First-principles data

R-3c LaAlO3(01-12) on C2/c BiVO4(010) by r2SCAN+rVV10 → shortest distance across 2.09 Å
silver copper sulfide (110) on a cubic carbon(100) substrate, fit 2 by r2SCAN+rVV10 → shortest distance across 1.89 Å, interface dipole -0.476 eV
TbMg(110) on an aluminum phosphide (110) substrate by r2SCAN+rVV10 → shortest distance across 2.71 Å, interface dipole -0.861 eV
titanium aluminide (101) on a thallium hexachloroplatinate (110) substrate by r2SCAN+rVV10 → shortest distance across 2.36 Å, interface dipole -1.01 eV
vanadium dihydride (111) on an aluminum nitride (10-10) substrate by r2SCAN+rVV10 → shortest distance across 2.02 Å, interface dipole 0.517 eV
copper dialuminide (110) on a trigonal silica(01-11) substrate by r2SCAN+rVV10 → shortest distance across 1.88 Å, interface dipole 0.163 eV
tantalum diarsenide (20-1) on a nickel antimonide (0001) substrate, fit 2 by r2SCAN+rVV10 → shortest distance across 2.15 Å, contact potential 0.619 eV
tantalum triselenide (10-1) on an arsenic telluride (100) substrate by r2SCAN+rVV10 → shortest distance across 3.45 Å, interface dipole 0.274 eV
Cu3Al(021) on a CaZn2As2(0001) substrate, fit 2 by r2SCAN+rVV10 → shortest distance across 2.39 Å, interface dipole 0.584 eV
HoHg(111) on a manganese phosphorus trisulfide (001) substrate by r2SCAN+rVV10 → shortest distance across 2.66 Å, interface dipole -1.82 eV
AlB2-type yttrium disilicide (11-20) on an yttrium phosphate (100) substrate by r2SCAN+rVV10 → shortest distance across 2.38 Å, interface dipole -0.0268 eV
P63/mmc Re(0001) on Fm-3m HfO2(111) by r2SCAN+rVV10 → shortest distance across 2.22 Å, interface dipole 0.999 eV
Ba3SnO(110) on a dicopper tin trisulfide (010) substrate by r2SCAN+rVV10 → shortest distance across 3.01 Å, interface dipole -3.16 eV
nickel germanide (101) on a Sr2PdO3(001) substrate by r2SCAN+rVV10 → shortest distance across 1.91 Å, interface dipole 2.71 eV
Fm-3m LaTe(100) on Fm-3m SnTe(100) by r2SCAN+rVV10 → shortest distance across 3.35 Å, interface dipole -0.794 eV
Co2FeGa(111) on a Ge2As2Te5(0001) substrate by r2SCAN+rVV10 → shortest distance across 2.60 Å, interface dipole 0.268 eV